Simulation summary

Calculations on a Sn dopant on a Hf site complexed with a Ca dopant on a Hf site (Sn_Hf–Ca_Hf) in monoclinic HfO₂ (charge -1, spin 1/2, about C1 symmetry, nucleus: O with 3 Hf at 2.05 to 2.13 Å, 4.93 Å from the atom with the most spin) with r2SCAN on HSE06 geometries (remark: this charge is never the stable one) yield a Voronoi spin population of the atom of 0.021 electrons.